Formula; Symmetry; Case; Functional; Remark; Result; expt.
AgCuSb; F-43m, cubic; -1.5% biaxial strain in the (001) plane; BEEF-vdW; -; volume 20.5 Å³/atom; -
HfZrO4; Pc; +0.5% biaxial strain in the (001) plane; r2SCAN meta-GGA; -; volume 11.3 Å³/atom; -
BSb; P42/mnm; -; DFT (PBEsol); -; lowest optical-branch frequency at the BZ center (negative for an imaginary mode) 27.50 1/cm; -
FeTaF6; Fm-3m, cubic; -; r2SCAN+rVV10; -; "average DOS within approximately ±0.2 eV of the Fermi level 0.604 states/eV per atom; spin polarisation in the vicinity of the Fermi level -100 %; max. atomic spin moment ms 3.471 Bohr magnetons"; -
SrPt5; P6/mmm, hexagonal; -; r2SCAN meta-GGA; without LO-TO splitting; top zone-centre optical mode 207 1/cm; -
Ti2PtNiGe2; P-4m2; -; DFT-LDA; -; average electron effective mass 0.94 m_0; -
cotunnite HfO2; Pnma, orthorhombic; -2% uniaxial strain along [010]; DFT (PBEsol); -; total (electronic + ionic) dielectric constant 24.9; unstrained HfO2 (phase not stated): static permittivity = 25 (bulk value)
HfWSi2C4; P3m1, trigonal; -; PET-OMAD-S (machine-learned potential); -; lowest optical-branch frequency at the BZ center (negative for an imaginary mode) 63.84 1/cm; -
Ti2TaAl5; I4/mmm, tetragonal; -; PET-OMAD-S (machine-learned potential); -; "C44 95.50 GPa; Poisson's ratio νH in the Hill approximation 0.251; speed of sound (longitudinal, polycrystalline) 6.229 km/s; aggregate shear-wave velocity VS 3.591 km/s; elastic Debye temperature θD 474.8 K"; -
CdHg2BeTe4; I-4; -; DFT (PBEsol); -; enthalpy of formation -0.24 eV/atom; -
Ti2N2O; Cmc21, orthorhombic; -; r2SCAN+D3(BJ); doubtful; hole effective mass (harmonic mean over directions) 2.061 m_0; -
Ca3PBrI2; Pm, monoclinic; -; DFT (PBEsol); doubtful: it relaxed to a cell whose proportions differ from the given one's by over 8%; average electron effective mass 0.68 m_0; -